DFT results

rhombohedral Sn₄SbP₂ (R3̄m) by DFT (r2SCAN) (remark: doubtful) → density of states within about 0.2 eV of the Fermi level 0.322 states/eV per atom
orthorhombic Pt₂Mo(001) slab (Immm), 16.5 Å film by DFT-PBEsol → density of states within about 0.2 eV of the Fermi level 0.775 states/eV per atom
tetragonal Cr₂WTiN₂(110) slab (P4mm), 4.1 Å film by hybrid DFT (HSE06) → density of states within about 0.2 eV of the Fermi level 0.354 states/eV per atom
Zr₂Ge, slab model of the (101) surface, about 10 Å thick by AM05 → density of states within about 0.2 eV of the Fermi level 0.784 states/eV per atom
tetragonal CuPt₃Co₂(101) slab (P4/mmm), 5.2 Å film by hybrid DFT (HSE06) → density of states within about 0.2 eV of the Fermi level 0.387 states/eV per atom, spin polarisation near the Fermi level -2.10 %, largest spin moment on one atom 2.446 μB
monoclinic SnNbS₄ (C2/m) by DFT (r2SCAN) → density of states within about 0.2 eV of the Fermi level 0.420 states/eV per atom
tetragonal Cu₂Ag₃(110) slab (I4/mmm), 7.9 Å film by optPBE-vdW → density of states within about 0.2 eV of the Fermi level 0.274 states/eV per atom
trigonal Zn₂Au₂MgBa (P3̄m1) by DFT-PBEsol → density of states within about 0.2 eV of the Fermi level 0.495 states/eV per atom, shear modulus (Hill average) 23.93 GPa, Young's modulus (Hill average) 63.73 GPa, elastic constant C11 120.8 GPa, elastic constant C12 58.38 GPa, elastic constant C13 36.71 GPa
orthorhombic NiPt₆Co₂(010) slab (Fmmm), 22.5 Å film by DFT (r2SCAN) → density of states within about 0.2 eV of the Fermi level 0.779 states/eV per atom, spin polarisation near the Fermi level -51.68 %, largest spin moment on one atom 2.265 μB
tetragonal ordered Ta₀.₂Nb₀.₈Mn(101) slab (P4/mmm), 11.9 Å film by DFT-PBEsol → density of states within about 0.2 eV of the Fermi level 0.846 states/eV per atom
IrLa₂Ca, slab model of the (112̄0) surface, about 8 Å thick (on the ordered crystal's own axes) by DFT (r2SCAN) → density of states within about 0.2 eV of the Fermi level 1.117 states/eV per atom
hexagonal In₃RuY₃Ge₂(101̄0) slab (P6̄2m), 12.5 Å film by MS0 → density of states within about 0.2 eV of the Fermi level 0.508 states/eV per atom
orthorhombic nickel monogermanide(110) slab (Pnma), 5.8 Å film by DFT-PBEsol → density of states within about 0.2 eV of the Fermi level 0.551 states/eV per atom
orthorhombic Al₂GaPdLa(100) slab (Imm2), 8.6 Å film by DFT (LDA) → density of states within about 0.2 eV of the Fermi level 0.696 states/eV per atom
tetragonal CuUAs₂ (P4/nmm) by hybrid DFT (HSE06) → density of states within about 0.2 eV of the Fermi level 0.301 states/eV per atom, spin polarisation near the Fermi level 43.52 %, largest spin moment on one atom 2.029 μB
V2Sn (I4/mmm), (100) surface, 4.8 Å film by hybrid DFT (HSE06) → density of states within about 0.2 eV of the Fermi level 0.441 states/eV per atom